According to r²SCAN, a Mg_In-N_O pair in bixbyite In2O3 (charge +2, C1 symmetry, local vibrational mode: the 2nd highest of 2, in a phonon gap) (remark: may lie within the host's longitudinal optical band) has a fraction of the mode's kinetic energy localized on the defect's N atom of 0.45, a modal KE fraction (O neighbour, 1.26 Å from defect N) of 0.10, a modal KE fraction (O neighbour, 1.99 Å from defect Mg) of 0.05, a fraction of the mode's kinetic energy localized on the defect's Mg atom of 0.03 and a vibration angle of the defect's N atom from a ⟨100⟩ direction of 12 °.
At the r²SCAN level, Al on Hf's site next to Si on Hf's site in HfO2 (Pca21) (charge -1, C1 symmetry, local vibrational mode: the 3rd highest of 3) (remark: may lie within the host's longitudinal optical band) shows a fraction of the mode's kinetic energy localized on the defect's Si atom of 0.39, a modal KE fraction (O neighbour, 1.67 Å from defect Si) of 0.32, a modal KE fraction (O neighbour, 1.68 Å from defect Si) of 0.10 and a modal KE fraction (O neighbour, 1.66 Å from defect Si) of 0.03.
At the r²SCAN level, a Zn_Sn-H_i pair in rutile SnO2 (#136) (charge -1, C1 symmetry, local vibrational mode: the highest of 2, mainly a stretch of O-H) shows a fraction of the mode's kinetic energy localized on the defect's H atom of 0.94, a modal KE fraction (O neighbour, 0.98 Å from defect H) of 0.06 and a polar angle θ of the displacement relative to c (defect H) of 67 °.
At the r²SCAN level, an Ag_Zn-Li_i pair in wurtzite ZnO (charge +1, Cs symmetry, local vibrational mode: the 5th highest of 5, mostly of atoms other than the defect's Li, in a phonon gap) shows a KE(O)/KE(mode) for O at 1.84 Å from defect Li (higher ratio of 2 such atoms) of 0.33, a proportion of the vibrational mode's kinetic energy carried by an O neighbour 1.84 Å away from the Li of the defect (lesser share of 2 such neighbours) of 0.31, a squared amplitude of the normalized mass-weighted eigenvector on a Zn atom 2.44 Å from the defect Li of 0.06, a squared amplitude of the normalized mass-weighted eigenvector on a Zn atom 2.43 Å from the defect Li of 0.06, a fraction of the mode's kinetic energy on a Zn atom 2.46 Å from the defect's Li atom (larger fraction of 2 such atoms) of 0.06 and a lesser of the fractional contributions to the mode kinetic energy from the 2 Zn neighbours 2.46 Å away from the Li of the defect of 0.05.
At the r²SCAN level, the Si_In defect in CuAu-type InGaAs2 (In and Ga in alternate (001) planes (the real alloy is mostly random), charge +1, D2d symmetry, local vibrational mode: the highest of 2) shows a fraction of the mode's kinetic energy localized on the defect's Si atom of 0.83, a fractional contribution to the mode's kinetic energy from the largest contributor of 4 arsenic atoms 2.42 Å from the defect's silicon of 0.04, a fractional contribution to the mode's kinetic energy from the 2nd largest contributor of 4 arsenic atoms 2.42 Å from the defect's silicon of 0.04, a fractional contribution to the mode's kinetic energy from the 3rd largest contributor of 4 arsenic atoms 2.42 Å from the defect's silicon of 0.04, a fraction of the mode's kinetic energy on one As atom 2.42 Å from the defect Si (4th largest among 4 such As atoms) of 0.04 and a polar angle θ of the displacement relative to c (defect Si) of 1 °.
At the r²SCAN level, a Si_Ga-V_Ga pair in zincblende GaAs (charge 0, Cs symmetry, local vibrational mode: the 2nd highest of 3) (remark: the ground state's spin is unsure) shows a fraction of the mode's kinetic energy localized on the defect's Si atom of 0.81, a KE(As)/KE(mode) for As at 2.41 Å from defect Si (higher ratio of 2 such atoms) of 0.08, a proportion of the vibrational mode's kinetic energy carried by an As neighbour 2.41 Å away from the Si of the defect (lesser share of 2 such neighbours) of 0.08 and a vibration angle of the defect's Si atom from a ⟨110⟩ direction of 0 °.
According to r²SCAN, N on O's site next to Si on Y's site in cubic Y2O3 (Ia-3) (charge +3, C1 symmetry, local vibrational mode: the 3rd highest of 5) has a fraction of the mode's kinetic energy localized on the defect's Si atom of 0.41, a modal KE fraction (O neighbour, 1.66 Å from defect Si) of 0.33, a modal KE fraction (O neighbour, 1.65 Å from defect Si) of 0.14, a modal KE fraction (O neighbour, 1.64 Å from defect Si) of 0.07, a fraction of the mode's kinetic energy localized on the defect's N atom of 0.02 and a vibration angle of the defect's Si atom from a ⟨100⟩ direction of 26 °.
At the r²SCAN level, a B_C-F_i pair in 4H-SiC (4H polytype, charge +1, Cs symmetry, local vibrational mode: the highest of 2, mainly a stretch of F-B) (remark: may lie within the host's longitudinal optical band) shows a fraction of the mode's kinetic energy localized on the defect's B atom of 0.43, a fraction of the mode's kinetic energy localized on the defect's F atom of 0.37 and a polar angle θ of the displacement relative to c (defect B) of 35 °.
At the r²SCAN level, a Mg_Ga-Be_i pair in hexagonal GaN (charge +1, Cs symmetry, local vibrational mode: the 8th highest of 8, mostly of atoms other than the defect's Be, in a phonon gap) shows a fraction of the mode's kinetic energy on a Ga atom 2.26 Å from the defect's Be atom (larger fraction of 2 such atoms) of 0.03, a lesser of the fractional contributions to the mode kinetic energy from the 2 Ga neighbours 2.60 Å away from the Be of the defect of 0.03, a squared amplitude of the normalised mass-weighted eigenvector on a nearby Ga atom (4th largest value among 4 such atoms) of 0.03 and a lesser of the fractional contributions to the mode kinetic energy from the 2 Ga neighbours 2.26 Å away from the Be of the defect of 0.03.
According to r²SCAN, a N_Te-V_Te pair in zincblende ZnTe (charge +1, Cs symmetry, local vibrational mode: the highest of 6 found about its light atoms, mainly a stretch of Zn-N) (remark: the structure may be metastable in r2SCAN; further local modes may be missing) has a fraction of the mode's kinetic energy localized on the defect's N atom of 0.91, a squared amplitude of the normalized mass-weighted eigenvector on a Zn atom 1.93 Å from the defect N of 0.07 and a vibration angle of the defect's N atom from a ⟨100⟩ direction of 26 °.
At the r²SCAN level, a P_In-P_In pair in zincblende InP (#216) (charge 0, C1 symmetry, local vibrational mode: the 4th highest of 15 found about its light atoms) (remark: further local modes may be missing) shows a fraction of the mode's kinetic energy on the defect P whose nearest-P distance is the longer of 0.45, a fraction of the mode's kinetic energy on one P atom 2.28 Å from the defect P atom of 0.26, a fraction of the mode's kinetic energy on one P atom 2.29 Å from the defect P atom of 0.19, a fraction of the mode's kinetic energy on one P atom 2.27 Å from the defect P atom of 0.05 and a θ from a ⟨110⟩ direction, displacement of the defect's P with the longer separation from its nearest P of 6 °.
At the r²SCAN level, P on Te's site next to P on Te's site in zinc-blende CdTe (F-43m) (charge +1, C2v symmetry, local vibrational mode: the 4th highest of 5, shared by the defect's P and P) shows a fraction of the mode's kinetic energy on the other of the two defect P atoms of 0.41, a fractional contribution of one of the defect's two phosphorus atoms to the kinetic energy of the mode of 0.39, a squared amplitude of the normalized mass-weighted eigenvector on a Cd atom 2.67 Å from the defect P of 0.14 and an angular deviation from ⟨100⟩ of the motion of the other atom of the defect's phosphorus pair of 7 °.
According to r²SCAN, a B_Be-H_i pair in wurtzite BeO (#186) (charge -4, C1 symmetry, local vibrational mode: the highest of 2, mainly a stretch of B-H) (remark: the structure may be metastable in r2SCAN) has a fraction of the mode's kinetic energy localized on the defect's H atom of 0.93, a fraction of the mode's kinetic energy localized on the defect's B atom of 0.07 and a polar angle θ of the displacement relative to c (defect H) of 74 °.